N on O's site in amorphous InGaZnO4, at an O site originally bonded to Zn at 1.96 Å, In at 2.03 Å, In at 2.08 Å by r2SCAN (remark: a learned potential made the glass; not checked against measurements, and a related check on crystals missed; one site in one model; in a larger cell the conduction band may take its electrons) -> reaction energy for filling the oxygen vacancy with ½N₂ (charge state 0 → -1, Fermi level at the CBM, negative if favorable) 1.21 eV, reaction energy for filling the oxygen vacancy with ½N₂ (charge state +2 → -1, Fermi level at the CBM, negative if favorable) 1.36 eV